Simulation summary

We ran r2SCAN meta-GGA on Fe (Im-3m) (in tension along [110], other stresses relaxed) (remark: functionals differ widely for this metal) and found that its true tensile stress at 1% strain is 1.91 GPa, its true tensile stress at 2.5% strain is 4.63 GPa, its true tensile stress at 5% strain is 7.81 GPa, its true tensile stress at 7.5% strain is 12.1 GPa, its true tensile stress at 10% strain is 16.9 GPa and its true tensile stress at 12.5% strain is 21.4 GPa. We ran finite-field PBEsol on those unreacted O-H bonds that were held in place (1 per cell) around the step (O)2Hf(NEtMe)2* + H2O → (O)2Hf(NEtMe)(OH)* + HNEtMe (earlier: Hf(NEtMe)4 binds at O-H and loses NEtMe as HNEtMe, then the grafted group loses NEtMe as HNEtMe to another O-H) on amorphous SiO2 with a surface OH density of 4.1 nm⁻² (1.5 nm² cell) (remark: not checked against measurements; one small patch, and a learned potential made the glass; each bond is taken as a local mode) and found that its total infrared stretching intensity before the reaction step, polarised perpendicular to the surface is 1 km/mol.